{"compound": "HfZrO₄", "space_group": "Pc, monoclinic", "system": "complex formed by an aluminum substitutional on zirconium and a hydrogen interstitial (Al_Zr–Hᵢ), M_tot = 1 μ_B at q = +1, M_tot = 0 μ_B at q = 0", "method": "hybrid DFT (HSE06)", "remark": "the same atoms are lower as another defect", "mass-weighted lattice relaxation ΔQ between the +1 and 0 charge states [amu^½ Å]": 3.80, "peak atomic displacement for the +1/0 charge-state pair [angstrom]": 0.37}
{"compound": "c-BN", "system": "nitrogen antisite on the boron site (N_B), M_tot = 1 μ_B at q = +1, M_tot = 0 μ_B at q = 0", "method": "DD-r2SCAN", "mass-weighted lattice relaxation ΔQ between the +1 and 0 charge states [amu^½ Å]": 0.98, "peak atomic displacement for the +1/0 charge-state pair [angstrom]": 0.23}
{"compound": "Si", "system": "complex formed by a zinc substitutional and a copper interstitial (Zn_Si–Cuᵢ), M_tot = 1 μ_B at q = 0, M_tot = 0 μ_B at q = -1", "method": "DFT (r2SCAN)", "mass-weighted lattice relaxation ΔQ between the 0 and -1 charge states [amu^½ Å]": 0.97, "peak atomic displacement for the 0/-1 charge-state pair [angstrom]": 0.06}
{"compound": "MgO", "space_group": "Fm-3m", "system": "Ga on Mg's site, net spin 1 μB at charge 0 and 0 μB at charge -1", "method": "DFT (r2SCAN)", "remark": "one charge is never the lowest (negative U)", "mass-weighted lattice relaxation ΔQ between the 0 and -1 charge states [amu^½ Å]": 1.46, "peak atomic displacement for the 0/-1 charge-state pair [angstrom]": 0.13}